Compound; Symmetry; System; Functional; Ionization potential [eV]
Sc2GaAlN4; P4/mmm; (110) surface, 6.5 Å film; PBE; 3.8
trigonal Ga₃PAsSb; No. 156; (112̄0)-oriented surface, film 4.1 angstroms in thickness; PBE; 5.0